Simulation summary

## (010)-oriented CrBaN2 surface (space group Cmce)
the study of adsorption in HSE06 (starting from r2SCAN's structures) results
chlorine adsorption energy calculated with the HSE06 hybrid functional: -2.42 eV

## (001)-oriented NiSmSb2 surface (space group P4/nmm)
the study of adsorption in HSE06 (starting from r2SCAN's structures) results
chlorine adsorption energy calculated with the HSE06 hybrid functional: -2.29 eV

## (102)-oriented Ni5B3 surface (space group I4/mcm)
the study of adsorption in HSE06 (starting from r2SCAN's structures) results
chlorine adsorption energy calculated with the HSE06 hybrid functional: -1.26 eV

## (11-1)-oriented Ni5B2 surface (space group C2/c)
the study of adsorption in HSE06 (starting from r2SCAN's structures) results
chlorine adsorption energy calculated with the HSE06 hybrid functional: -1.491 eV